Computed values

r²SCAN run on Ca3NbN3 (Cmcm) (remark: without LO-TO splitting) finished: top optical phonon = 772 cm-1
PET-OMAD-S+D3(BJ) (machine-learned potential) run on PbHg4Se5 (I-4m2) (remark: without LO-TO splitting) finished: top optical phonon = 175 cm-1
HSE03 run on Cu3W (#221) (remark: doubtful; without LO-TO splitting) finished: top optical phonon = 197 cm-1
r²SCAN run on ordered ZnS0.5Se0.5 (#115), at 4.5 GPa (remark: without LO-TO splitting) finished: top optical phonon = 340 cm-1